Computed values

We ran r²SCAN on rhombohedral Ca1 Ga2 O6 Pb1 in R-3 (under 3 GPa pressure) and found that its conduction-band effective mass is 0.40 m0.
When monoclinic ordered Ge0.3Si0.7 in Cm (-2% biaxial strain parallel to (100)) is calculated with DFT-LDA (remark: doubtful: the gap is so narrow that the bands may be inverted), the conduction-band effective mass is 0.27 m0.
When monoclinic Cd1 O3 Sn1 in C2/m is calculated with GGA-PBEsol, the conduction-band effective mass is 0.19 m0.
We ran LDA+SOC on half-Heusler HfPtGe in F-43m and found that its conduction-band effective mass is 0.21 m0.
We ran GGA-PBEsol on Pt3ZnO6 in Cmmm (+1% uniaxial strain along [100]) (remark: doubtful) and found that its conduction-band effective mass is 0.63 m0.
We ran GGA-PBEsol on monoclinic Al5 Ga1 N3 P3 in Cm (+0.5% biaxial strain parallel to (001)) and found that its conduction-band effective mass is 0.26 m0.
When KCuO in I4/mmm is calculated with RPBE, the conduction-band effective mass is 0.59 m0.
We ran r²SCAN on monoclinic Al3 As2 Sb1 in Cm ((001) plane strained biaxially by +3%, remaining dimensions unchanged) (remark: doubtful) and found that its conduction-band effective mass is 0.37 m0.
When cubic Mg4 N4 Zr1 in P-43m is calculated with TPSS, the conduction-band effective mass is 0.37 m0.
When KScZr2O6 in Amm2 is calculated with GGA-PBEsol, the conduction-band effective mass is 1.48 m0.
When ScGa3O6 in R3 is calculated with GGA-PBE, the conduction-band effective mass is 0.32 m0.
When WMoS2Se2 in P3m1 (at 2 GPa) is calculated with GLLB-SC, the conduction-band effective mass is 0.52 m0.
When trigonal La1 O3 Sc1 in P3m1 is calculated with r2SCAN+rVV10, the conduction-band effective mass is 0.99 m0.
We ran GGA-PBE on rhombohedral Al1 In2 O6 Sc1 in R3 (-3% [0001] uniaxial strain) and found that its conduction-band effective mass is 0.32 m0.
We ran DFT-LDA on orthorhombic O9 Pb3 Ti2 Zr1 in Pmm2 (remark: doubtful) and found that its conduction-band effective mass is 1.01 m0.
We ran GLLB-SC on beta-Si3N4 in P63/m and found that its conduction-band effective mass is 0.41 m0. When Si3N4 (amorphous) is measured, the electron mass is 0.5 m_e (film, approximate value).
When Ca2YTaF12 in C222 is calculated with GGA-PBEsol (remark: doubtful), the conduction-band effective mass is 8.76 m0.
We ran PBE+D3 on orthorhombic Al4 As1 P2 Sb1 in Pmm2 and found that its conduction-band effective mass is 0.27 m0.
When LuNaSSe in I41md is calculated with GGA-PBEsol, the conduction-band effective mass is 0.36 m0.
We ran r2SCAN+rVV10 on rhombohedral Ga1 Sc1 Se2 Te1 in R3m and found that its conduction-band effective mass is 0.35 m0.
When tetragonal Ba3 Bi2 O6 in I4/mmm is calculated with DFT-LDA (remark: doubtful: the gap is so narrow that the bands may be inverted), the conduction-band effective mass is 0.60 m0.
When a two-dimensional crystal of S1 Sn1 is calculated with r²SCAN (remark: doubtful: it relaxed to a cell whose proportions differ from the given one's by over 8%), the conduction-band effective mass is 0.26 m0.
When monoclinic Ge1 Mg2 O6 Si1 in Cm (+3.38% shear, axes [010] and [100]) is calculated with DFT-LDA, the conduction-band effective mass is 0.37 m0.
We ran GGA-PBEsol on orthorhombic Ca1 O6 Sr1 Ti2 in Imm2 and found that its conduction-band effective mass is 0.72 m0.
We ran GGA-PBE on orthorhombic N2 O1 Si2 in Cmc21 and found that its conduction-band effective mass is 0.45 m0.
When a two-dimensional crystal of ordered W0.5Mo0.5S2 (-0.75% in-plane biaxial strain) is calculated with GFN1-xTB (tight binding), the conduction-band effective mass is 0.52 m0.
When trigonal Al1 In1 N3 Sc1 in P3m1 is calculated with GGA-PBE, the conduction-band effective mass is 0.54 m0.
We ran PBE+SOC on trigonal La2 S2 Se1 in P-3m1 and found that its conduction-band effective mass is 0.86 m0.
We ran GGA-PBEsol on monoclinic K1 Li1 O6 Ta2 in C2 ((010) plane strained biaxially by +2%, remaining dimensions unchanged) and found that its conduction-band effective mass is 2.15 m0.
When trigonal Hf1 S1 Se1 in P-3m1 (+1.5% biaxial strain parallel to (0001)) is calculated with LDA (VWN) (remark: doubtful: the gap is so narrow that the bands may be inverted), the conduction-band effective mass is 0.51 m0.
When monoclinic Pb1 Se2 Zn1 in Cm is calculated with DFT-LDA, the conduction-band effective mass is 0.14 m0.
We ran GGA-PBEsol on hexagonal Cs1 In1 O2 in P63/mmc (under 16 GPa pressure) and found that its conduction-band effective mass is 0.32 m0.